At the AM05 level, TiPd₂NiGe₂ (P4̄m2) shows a computed E_gap of 0.00 eV.
According to HSEsol, FeCuGe (Cmcm) has a computed E_gap of 0.00 eV.
According to DFT-LDA, PbZnO2 (P4mm) (on the lattice of SnZnO2) (remark: doubtful: the gap is so narrow that the bands may be crossed or inverted) has a computed E_gap of 0.05 eV.
According to AK13, Cu4Lu4Se7S (Imm2) has a computed E_gap of 2.00 eV.
At the r2SCAN meta-GGA level, RuPdPt₆Ge₄ (Pm) shows a computed E_gap of 0.00 eV.
According to HSE06 hybrid DFT, BeHgZn₂Se₄ (R3m) (+3% uniaxial strain along [0001]) has a computed E_gap of 1.10 eV.
According to HSEsol, BaSrPt₂Ga₃ (Cm) has a computed E_gap of 0.00 eV.
According to B1WC, auric chloride (AuCl₃) (P2₁/c) (at 1 GPa) has a computed E_gap of 2.26 eV.
According to B3LYP, C4H5NO4S (P-1) (+1.5% biaxial strain in the (001) plane) has a computed E_gap of 5.34 eV.
According to MS-B86bl, PtPd₂Tl (P4/mmm) (+0.8% biaxial strain in the (001) plane) has a computed E_gap of 0.00 eV.
According to HSE06 hybrid DFT, TaNbW₂ (Pmmm) has a computed E_gap of 0.00 eV.
According to PBE0-1/3, CsAlS₂ (C2/c) (-2.25% uniaxial strain along [010], other dimensions held) has a computed E_gap of 5.89 eV.
At the HSE06 hybrid DFT level, CoAg₃ (Pm3̄m) shows a computed E_gap of 0.00 eV.
According to HSE06 hybrid DFT, Au7In2Ga2 (C2/m) (-0.5% biaxial strain in the (001) plane) has a computed E_gap of 0.00 eV.
At the HSEsol level, NpGa₂ (Fd3̄m) shows a computed E_gap of 0.00 eV.
According to r2SCAN0, InAl₃P₄ (Amm2) (+2% biaxial strain in the (100) plane) has a computed E_gap of 2.77 eV.
At the HSE12s+SOC level, YNiPb (P6₃/mmc) shows a computed E_gap of 0.00 eV.
At the DFT (PBEsol) level, Rh₆CuNiGa₈ (I4/mmm) shows a computed E_gap of 0.00 eV.
According to r2SCAN meta-GGA, ScTaCo (P4/nbm) has a computed E_gap of 0.00 eV.
According to DD-RSH-CAM, Rb₂MnBr₄ (I4/mmm) (remark: not the ground state) has a computed E_gap of 5.31 eV.
According to revM06, In₄Al₂NAs₅ (P3m1) has a computed E_gap of 1.27 eV.
According to HSE06 hybrid DFT, Cu2MnGaSe4 (I-42m) has a computed E_gap of 0.00 eV.
According to HSE06 hybrid DFT, BaSrCrSnO6 (F-43m) (-1.5% biaxial strain in the (001) plane) (remark: doubtful) has a computed E_gap of 1.98 eV.
At the RS-DDH level, Rb2TeCl4Br2 (I4/mmm) (+1.6% uniaxial strain along [110]) shows a computed E_gap of 3.88 eV.